Simulation summary

Formula & Symmetry & Method & Cell volume per atom [Å³ per atom] \\
\hline
Mg₂Cd₂PdPtCu₆ & R3m & DFT (PBEsol) & 15 \\